DFT results

LDA gives LiLuF4 [I41/a] an isotropic shear modulus of 35.7 GPa, an isotropic Young's modulus of 95.9 GPa, an isotropic Poisson's ratio of 0.344, an elastic constant C11 of 147 GPa, an elastic constant C12 of 67.7 GPa and an elastic constant C13 of 77.7 GPa.
vdW-DF3-opt2 predicts that GdPdBi [F-43m, cubic] has an isotropic shear modulus of 36.8 GPa, an isotropic Young's modulus of 96.0 GPa, an isotropic Poisson's ratio of 0.303, an elastic constant C11 of 131 GPa, an elastic constant C12 of 56.3 GPa and an elastic constant C13 of 56.3 GPa. Measurements on it find a Young's modulus of 102 GPa (half-Heusler, polycrystal, spark plasma sintered, PEM).